Simulation summary

Formula  Symmetry  System  Functional  E_strained − E_unstrained [meV per atom]  Shearing stress (τ) [GPa]
CuLaS2  P3m1  shear strain of +2.25% between the [0001] and [1-100] directions  BEEF-vdW  0.563  0.390